Computed values

Q: What does r2SCAN + transition-state theory give for V_O defect in amorphous In-Zn oxide, In/Zn = 5/1 (mean over sites) (remark: a learned potential made the glass; not checked against measurements; leaves out hops that are too fast for the theory, which lowers the mean)?
A: The base-10 logarithm of the transition-state-theory rate (per second) for the lowest-barrier vacancy hop, q = +2, 250 °C is 7.6 and the base-10 logarithm of the transition-state-theory rate (per second) for the lowest-barrier vacancy hop, q = +2, 400 °C is 8.8.

Q: What does DD-PBE0 + transition-state theory with r2SCAN prefactors give for interstitial N2 in a-InGaZnO4 (mean over sites beside voids) (remark: a learned potential made the glass; not checked against measurements; a lower hop is often missed; one hop doesn't show how mobile it is)?
A: The log₁₀(k/s⁻¹) of the lowest-barrier N2 migration hop at 100 °C, q = 0 is -10.5, the log₁₀(k/s⁻¹) of the lowest-barrier N2 migration hop at 250 °C, q = 0 is -4.0 and the log₁₀(k/s⁻¹) of the lowest-barrier N2 migration hop at 400 °C, q = 0 is -0.4.